First-principles data

1. (0001) face of hexagonal-phase La₂O₃ after hydroxylation, with OH at an areal density of 10.0 nm⁻², S atom (in SH; bonded to H, and to 2 La of the surface; accepting an H bond from O) of the adsorbed product of the step OH* + H2S → SH* + H2O, areal coverage of 0.83 per square nanometer: HSE06 ΔSCF on r2SCAN+rVV10 geometries (remark: its lab check passed, but had no case like this; one of several forms of this termination; the surface is metastable, as it has a lower form; the product may have lower forms; a little less sure, as it converged slowly) BE(S 2p3/2) relative to E_vac of the surface prior to adsorption (single-line experimental calibration) 165.33 eV